DFT results

DFT (LDA) predicts that SrPbTi2S6 [P4/mmm] has a calculated band-gap energy of 0.0 eV.
HSE03 gives 4H-ZnS [P63mc, No. 186] (biaxially strained by -0.8% in the (0001) plane) a calculated band-gap energy of 3.3 eV. Measurements on unstrained ZnS (4H, P63mc) find a band gap of 3.85 eV.
hybrid DFT (HSE06) predicts that NbCrN2 [P4/mmm, No. 123] (-3% [100] uniaxial strain) has a calculated band-gap energy of 0.0 eV.
DFT (PBEsol) gives ordered Sn0.25Ge0.75 [R3m, No. 160] (uniaxially strained by -1.5% along [11-20], zero transverse strain) a calculated band-gap energy of 0.0 eV.